DFT results

Formula, Space group, Theory, Result
Au2Ga3, P-3m1, r2SCAN meta-GGA, minimum Au–Ga interatomic distance 2.60 angstrom
La2Pd4Zn5, Fmmm, r2SCAN meta-GGA, minimum Pd–Zn interatomic distance 2.57 angstrom; minimum La–Pd interatomic distance 3.07 angstrom
Ni5Pt2Ga2, C2/m, r2SCAN meta-GGA, minimum Ni–Ga interatomic distance 2.45 angstrom; minimum Ni–Pt interatomic distance 2.55 angstrom
SrNi2As2, P4/nmm, r2SCAN meta-GGA, minimum Ni–As interatomic distance 2.39 angstrom; minimum Sr–Ni interatomic distance 3.19 angstrom